First-principles data

Task: estimate the r2SCAN+U result for monoclinic MnCa₂SbO₆ [P2₁/m].
Answer: volume 11.8 Å^3/atom

Task: estimate the r2SCAN result for tetragonal GaCu₂BSe₄ [I4̄].
Answer: κ_L along a at 300 K (BTE, r2SCAN) 5.19 W/(m·K), r2SCAN lattice thermal conductivity κ_L in the b direction at 300 K from the phonon Boltzmann equation 5.19 W/(m·K), c-axis lattice thermal conductivity at 300 K from the Boltzmann transport equation with r2SCAN 5.70 W/(m·K), thermal-conductivity-weighted median phonon mean free path at 300 K from r2SCAN BTE calculations 115.4 nm, average lattice thermal conductivity κ_L at 300 K without isotope scattering (Boltzmann transport equation, r2SCAN) 5.46 W/(m·K) and r2SCAN BTE 4ph share of heat-carrying phonon scattering at T = 300 K 8.5 %

Task: estimate the G0W0 from r2SCAN result for triclinic Bi₃PbBa₄O₁₂ [P1̄] (start: r²SCAN).
Answer: Z(E_F) from r2SCAN-based G0W0 0.663, G0W0 band narrowing at the Fermi level (r2SCAN starting point) -11 % and G0W0 occupied bandwidth (r2SCAN starting point) 13.77 eV

Q: What does r2SCAN+rVV10 give for the (332) cubic Ca₄S₃ surface [I4̄3d]?
A: The surface formation energy is 0.40 J m⁻².

Q: What does linear response in r2SCAN give for MnP-type PdGe [Pnma]?
A: The electron-phonon coupling constant λ is 0.317.

Q: What does r2SCAN, for the best-conducting or the mean polarisation give for orthorhombic Al₆Cr [Cmcm] (wavelength: 633, thickness: 10) (remark: above a zero of ε1 at 0.98 eV that is too damped to count)?
A: The lowest plasmon resonance energy (max-conductivity or avg. polarization) is 16.87 eV.

Q: What does r2SCAN give for the (0001) hexagonal PbPrNa surface [P6₃/mmc]?
A: The surface formation energy is 0.63 J m⁻².

Task: estimate the r2SCAN, with independent particles result for ScC [I4/mmm].
Answer: film extinction coefficient at 193 nm 1.83, film n at 193 nm 1.56 and thickness for OD 3 at 193 nm 59 nm

Q: What does r2SCAN give for the (120) surface of AgMg2InS4 [Pmn21]?
A: The surface formation energy is 0.53 J m⁻².

Task: estimate the HSE06 result for Sc2Se2S [C2/m].
Answer: E_f -2.00 eV/atom

Task: estimate the HSE06, on the structure from r2SCAN+U result for Li4Mo3O8 [C2].
Answer: high-frequency dielectric constant 5.03

Task: estimate the r2SCAN, with independent particles result for CaNiPd3O8 [R-3m] (gap: own).
Answer: thickness for OD 3 at 193 nm 79 nm, film n at 193 nm 1.03 and film extinction coefficient at 193 nm 1.42